We ran PBEsol ΔSCF on r2SCAN+rVV10 geometries on a surface Ti atom (bonded to H and 10 Ti, and to O and C of the adsorbate; 0.1 Å above the adsorbate-free surface's top heavy atom) beside reacted acetylacetone (enol) (split into C5H7O (on Ti), O (on Ti) and H (on Ti)) on bare Ti(0001) (coverage 0.84 per nm²) (remark: its lab check passed, but had no case like this; other products may be lower) and found that its core-level Ti 2p3/2 binding energy (from the Fermi level, calibrated to one measured line) is 453.93 eV and its core-level Ti 2p3/2 binding-energy shift (relative to the substrate's own line) is 0.19 eV.
We ran r2SCAN ΔSCF on r2SCAN+rVV10 geometries on a surface Ti atom (bonded to 5 N, and to Ga of the adsorbate; level with the adsorbate-free surface's top heavy atom) beside the adsorbed product of the step GaMe3 → GaMe2* + Me* on clean TiN(100) (coverage 0.86 per nm²) (remark: its lab check passed, but had no case like this; the program warned about the relaxation's electronic state; its calibration, in a metal, may not carry over; the product may have lower forms) and found that its core-level Ti 2p3/2 binding energy (from the Fermi level, calibrated to one measured line) is 454.76 eV.